First-principles data

V_O near the interface of amorphous HfO<sub>2</sub> deposited on monolayer WSe<sub>2</sub>, a-HfO<sub>2</sub> side, 2.0 Å from interface 2, site with 3 Hf nearest neighbors; HISS (remark: one site in one model; the defect moves or rebonds away from this site; a lower structure may be missing; the same calculation in HSE06 missed its lab check); transition level above valence band of monolayer WSe2 (+2/0): 0.80 eV